We ran HSE on Hf3Te2Se [R32] and found that its volume is 22 Å³/atom.